First-principles data

Formula; Symmetry; Case; Theory; Displacement of Nb from the lattice site [Å]
magnesium oxide; -; Nb-on-Mg substitution (Nb_Mg), net charge +3 e; r2SCAN meta-GGA; 0.00
diamond (carbon); -; substitutional Nb atom (Nb_C), q = +1, with off-site relaxation of the niobium atom; r2SCAN meta-GGA; 0.52
zinc-blende GeSi; F-43m; Nb on Ge's site, ordered model, charge -1, 2 unpaired electrons; r2SCAN meta-GGA; 0.00
bixbyite indium oxide; Ia3̄, no. 206; Nb-on-In substitution (Nb_In), C2 site of the In sublattice, net charge +2; r2SCAN meta-GGA; 0.03